First-principles data

According to PBEsol on HSE06 geometries, substitutional Ru on the Zr site in monoclinic ZrO2 (charge -1, spin 1/2, about C1 symmetry, nucleus: Zr with 7 O at 2.05 to 2.29 Å, 3.33 Å from the atom with the most spin) (remark: not checked against measurements) has a ⁹¹Zr quadrupole coupling constant CQ of -26.2 MHz.